DFT results

A (110)-oriented film of Ga₃RhSc₄ (thickness ≈ 9 Å, Sn substituted for the outermost Ga) was studied in PBEsol, where its mean distance to the nearest neighbour equals 2.800 Å, its height between the outermost atoms equals 8.060 Å and its distance from a replaced site to the nearest atom of the rest of the film equals 2.890 Å.

The (001) surface of Au5Cu6Zn [Immm] (17.7 Å film) was studied in r2SCAN, where its mean distance to the nearest neighbour equals 2.633 Å, its distance between the film's outermost nuclei equals 15.86 Å and its shortest distance between two atoms equals 2.572 Å.